DFT results

A C atom (in C2H6In; bonded to 3 H and In) of reacted InMe3 (split into C2H6In (on Al and F) and CH3 (on Al)) on partially F-terminated AlN(0001) (three F to every four top Al atoms) (coverage 1.00 × 10¹⁴ cm⁻²) was studied in r2SCAN+rVV10 (remark: the slab has an unscreened polarization field; other products may be lower), where its bond length d(C-H) equals 1.09 angstrom, its bond length d(C-In) equals 2.10 angstrom and its vertical distance above the highest heavy atom of the adsorbate-free surface equals 2.9 angstrom. Within r2SCAN+rVV10, a C atom (bonded to H, 2 C and Ru, and to Hf of the surface) of intact adsorbed Ru(EtCp)2 on amorphous HfO2 with 6.7 F per nm² (coverage 0.84 per nm²) (remark: one small patch, and a learned potential made the glass; the surface is metastable, as it has a lower form) is found to have a bond length d(C-H) of 1.09 angstrom, an internuclear distance of the carbon-carbon bond of 1.44 angstrom, a bond length d(C-Ru) of 2.15 angstrom, a length of the C-Hf bond to the substrate of 2.87 angstrom and a vertical distance above the highest heavy atom of the adsorbate-free surface of -0.9 angstrom. A C atom (bonded to 3 H and C; C-C 1.52 Å) of intact adsorbed SiH3(NiPr2) on bare GaN (10-10) substrate (coverage 1.01 × 10¹⁴ cm⁻²) was studied in r2SCAN+rVV10 (remark: at best metastable, as a reacted form is lower), where its bond length d(C-H) equals 1.09 angstrom and its vertical distance above the highest heavy atom of the adsorbate-free surface equals 2.9 angstrom. Within r2SCAN+rVV10, a C atom (in C5H16NSi, which has no bond to the surface; bonded to 3 H and N; one of 2 alike) of reacted SiMe3(NMe2) (turned into C5H16NSi (with H from the slab, with no bond to the surface)) on sphalerite-type ZnS(110) with one H2S for each top-layer Zn, one third of them dissociated into SH and H (coverage 0.82 × 10¹⁴ cm⁻²) (remark: the surface is metastable, as it has a lower form; other products may be lower) is found to have a bond length d(C-H) of 1.09 angstrom, a bond length d(C-N) of 1.49 angstrom and a vertical distance above the highest heavy atom of the adsorbate-free surface of 1.9 angstrom. Within r2SCAN+rVV10, a C atom (in C10H10La; bonded to H, 2 C and La; one of 10 alike) of reacted LaCp3 (split into C10H10La (on Cu) and C5H5 (on Cu)) on bare Cu(111) (coverage 1.14 per nm²) (remark: other products may be lower) is found to have a bond length d(C-H) of 1.08 angstrom, a smallest bond length d(C–C) of 1.41 angstrom, a longest C-C bond distance of 1.42 angstrom, a bond length d(C-La) of 2.79 angstrom and a vertical distance above the highest heavy atom of the adsorbate-free surface of 4.5 angstrom. Within r2SCAN+rVV10, a C atom (bonded to H, 2 C and Mg; one of 5 alike) of adsorbed MgCp2 (with a ligand detached from its metal) on bare NiAl (110) substrate (coverage 1.08 × 10¹⁴ cm⁻²) (remark: partly dissociated, with a bond stretched by over 18%) is found to have a bond length d(C-H) of 1.08 angstrom, a smallest bond length d(C–C) of 1.41 angstrom, a longest C-C bond distance of 1.42 angstrom, a bond length d(C-Mg) of 2.40 angstrom and a vertical distance above the highest heavy atom of the adsorbate-free surface of 3.9 angstrom. A C atom (bonded to H and 2 C, and to Al of the surface) of intact adsorbed MgCp2 on amorphous Al2O3 surface at a coverage of 7.2 F atoms per nm² (coverage 0.90 × 10¹⁴ cm⁻²) was studied in r2SCAN+rVV10 (remark: one small patch, and a learned potential made the glass; the surface is metastable, as it has a lower form; partly dissociated, with a bond stretched by over 18%; a bond of the surface opens), where its bond length d(C-H) equals 1.09 angstrom, its smallest bond length d(C–C) equals 1.43 angstrom, its longest C-C bond distance equals 1.45 angstrom, its length of the C-Al bond to the substrate equals 2.03 angstrom and its vertical distance above the highest heavy atom of the adsorbate-free surface equals 0.7 angstrom. A C atom (in C2H5; bonded to 3 H and C) of reacted GaEt3 (split into C4H10Ga (on As) and C2H5 (on Ga)) on bare GaAs (110) substrate (coverage 0.74 × 10¹⁴ cm⁻²) was studied in r2SCAN+rVV10 (remark: other products may be lower), where its bond length d(C-H) equals 1.09 angstrom, its internuclear distance of the carbon-carbon bond equals 1.52 angstrom and its vertical distance above the highest heavy atom of the adsorbate-free surface equals 2.8 angstrom.